Calculated properties

a free-standing (011) film of 8 cation layers cut from polar orthorhombic (Pca21) Hf0.5Zr0.5O2 (polar axis c, Hf and Zr in alternate planes, with 2 × (OH⁻ added on the positive face and H⁺ added on the negative face) per 37 Å² cell) was studied in HSE06 on r2SCAN+rVV10 geometries (remark: not checked against measurements; includes the effect of the field from its faces' net charge; rough, as the bare film leaves this phase), where its reaction energy ΔE per +/− charge pair deposited on the surfaces of the adsorbate-free slab, with H₂O as reactant (negative if downhill) equals -0.416 eV.
a freestanding (001)-oriented ZrO₂ thin film 6 cation layers thick, cut from the ferroelectric orthorhombic Pca2_1 phase (polar axis ∥ c, biaxial strain ε = -3%, 1 × (OH⁻ on the +P face, H⁺ on the −P face) added per 25 Å² surface cell) was studied in r2SCAN+rVV10 (remark: not checked against measurements; rough, as the bare film leaves this phase), where its reaction energy ΔE per +/− charge pair deposited on the surfaces of the adsorbate-free slab, with H₂O as reactant (negative if downhill) equals -0.421 eV.